W₃NbS₄Te₄ [Pm, No. 6], (010) in-plane biaxial strain of +2.4%
functional: PBE+D3(BJ)
N(E) within ~0.4 eV of EF: 0.345 states/eV per atom
strain-induced change in total energy: 6.535 meV atom⁻¹
average in-plane stress (tensile positive): 2.001 GPa

TiPt₃S₆Se₂ [P3m1, No. 156], (0001) in-plane biaxial strain of +2.4%
functional: PBE+D3(BJ)
remark: doubtful
N(E) within ~0.4 eV of EF: 0.247 states/eV per atom

Ta5Nb2Ru7 [P4/mmm], +4.5% biaxial strain in the (001) plane
functional: GGA-PBEsol
N(E) within ~0.4 eV of EF: 1.144 states/eV per atom
average in-plane stress (tensile positive): -2.580 GPa

CuNi₄FeS₈ [F4̄3m, No. 216], +2% [111] uniaxial strain
functional: GGA-PBE
N(E) within ~0.4 eV of EF: 0.580 states/eV per atom

HfTiV2S8 [Cmm2]
functional: GGA-PBE
N(E) within ~0.4 eV of EF: 0.488 states/eV per atom
spin polarization around the Fermi energy: 63.16 %
largest atomic spin magnetic moment: 1.070 Bohr magnetons

Pb₂Ge₂SSe₇ [Cm, No. 8]
functional: vdW-DF-cx
N(E) within ~0.4 eV of EF: 0.344 states/eV per atom

ReTcB₄ [C2/m, No. 12]
functional: GGA-PBEsol
N(E) within ~0.4 eV of EF: 0.218 states/eV per atom

Mo₃ReS₈ [Pmm2, No. 25], +1.6% (010) biaxial strain, out-of-plane dimension fixed
functional: r²SCAN+D3(BJ)
N(E) within ~0.4 eV of EF: 0.308 states/eV per atom
strain-induced change in total energy: 5.676 meV atom⁻¹
average in-plane stress (tensile positive): 3.176 GPa

TiRuO₄ [P2₁/c, No. 14]
functional: LDA
N(E) within ~0.4 eV of EF: 0.692 states/eV per atom
largest atomic spin magnetic moment: 0.013 Bohr magnetons

HfZrTi2Ge2Si6 [C2]
functional: GGA-PBEsol
N(E) within ~0.4 eV of EF: 0.353 states/eV per atom

SnW₂MoS₈ [P3m1, No. 156]
functional: optB88-vdW
N(E) within ~0.4 eV of EF: 0.071 states/eV per atom

Ti3C2Si [P63/mmc]
functional: AM05
N(E) within ~0.4 eV of EF: 0.311 states/eV per atom